We ran PBEsol on PdNi₂AuIn₆ in Pm, monoclinic and found that its N(E) within ~0.4 eV of EF is 0.275 states/eV per atom.

When Sc₆BiSb₂Se₃ in C2/m, monoclinic is calculated with r2SCAN, the N(E) within ~0.4 eV of EF is 0.489 states/eV per atom, the Voigt–Reuss–Hill shear modulus is 45.95 GPa, the Young's modulus (Voigt–Reuss–Hill average) is 114.5 GPa, the excess enthalpy over a mechanical mixture of R3̄m Sc₂BiSe and R3̄m Sc₂SbSe is 1.053 meV per atom, the isotropic Poisson ratio (VRH) is 0.246 and the polycrystalline P-wave velocity is 4.869 km/s.

When CuMn₂Sn₂ in Pmma, orthorhombic is calculated with HSE06, the N(E) within ~0.4 eV of EF is 0.345 states/eV per atom, the spin polarization ratio near the Fermi energy is -6.80 % and the largest local magnetic moment (spin contribution) is 4.141 μB.

When ZrFeOs₂B₂ in Cmmm, orthorhombic is calculated with WC, the N(E) within ~0.4 eV of EF is 0.704 states/eV per atom, the spin polarization ratio near the Fermi energy is -19.98 % and the largest local magnetic moment (spin contribution) is 1.277 μB.

We ran HSE06 on Nb2Cr3Si in P63/mmc and found that its N(E) within ~0.4 eV of EF is 0.322 states/eV per atom, its Voigt–Reuss–Hill shear modulus is 133.5 GPa, its Young's modulus (Voigt–Reuss–Hill average) is 340.6 GPa, its elastic constant C11 is 442.1 GPa, its elastic constant C12 is 174.4 GPa and its elastic constant C13 is 145.5 GPa.

When Rh2Ni2AsP in P4mm is calculated with r2SCAN, the N(E) within ~0.4 eV of EF is 0.207 states/eV per atom.

We ran mBEEF on an Al dopant on a Sn site (Al_Sn) (next to 3 S and 3 Te) in Sn₂S₃Te in P3m1, trigonal (1 out of 8) and found that its N(E) within ~0.4 eV of EF is 0.197 states/eV per atom.

When neutral Mg on the Zr site (Mg_Zr) (12-fold site) in MgZr₆Bi₂ in P31m, trigonal (supercell of 27 atoms) is calculated with LDA, the N(E) within ~0.4 eV of EF is 0.885 states/eV per atom.